Computed values

formula, case, functional, remark, "core-level Mo 3d5/2 binding energy (from the Fermi level, calibrated to one measured line) [eV]", core-level Mo 3d5/2 binding-energy shift (relative to the substrate's own line) [eV], initial-state part of the Mo 3d5/2 shift (relative to the substrate's own line) [eV], final-state (screening) part of the Mo 3d5/2 shift (relative to the substrate's own line) [eV]
bare Mo(110) surface, "surface Mo atom (bonded to 10 Mo, and to 2 C and O of the adsorbate; 0.2 Å above the adsorbate-free surface's top heavy atom) beside the adsorbed product of the step CCTBA → CO* + C11H10Co2O5* (CCTBA dissociates at its Co-C bond), adsorption density 0.89 nm⁻²", r2SCAN ΔSCF on r2SCAN+rVV10 geometries, "its lab check passed, but had no case like this; the product may have lower forms", 227.92, 0.02, 0.13, -0.11